Computed values

Compound  System  Functional  Remark  Result
m-HfO₂  (Y_Hf–N_O) defect complex, charge -1, spin 1/2, on the O site with 4 Hf at a mean 2.20 Å, about C1 symmetry, nucleus: O with 2 Hf at 2.00 to 2.08 Å and 1 Y at 2.16 Å, 2.67 Å from the atom with the most spin  DD-PBE0 on HSE06 geometries  this charge is never the stable one  ¹⁷O isotropic hyperfine coupling constant -7.07 MHz; anisotropic ¹⁷O hyperfine coupling constant b (A∥ = a + 2b) -4.49 MHz; ¹⁷O nuclear quadrupole coupling e²Qq/h -1.04 MHz; ∫(ρ↑ − ρ↓) dV over the atom's Voronoi cell 0.025 electrons
α-Al₂O₃  (Ge_Al–C_O) defect complex, charge 0, spin 1/2, about C1 symmetry, nucleus: O with 4 Al at 1.86 to 1.99 Å, 2.74 Å from the atom with the most spin, mean of 2 alike  HSE06  -  ¹⁷O isotropic hyperfine coupling constant -26.4 MHz; anisotropic ¹⁷O hyperfine coupling constant b (A∥ = a + 2b) -6.05 MHz; ¹⁷O nuclear quadrupole coupling e²Qq/h 2.33 MHz; asymmetry parameter η 0.48; ∫(ρ↑ − ρ↓) dV over the atom's Voronoi cell 0.040 electrons; site-projected net spin of s character (PAW sphere) 0.003 electrons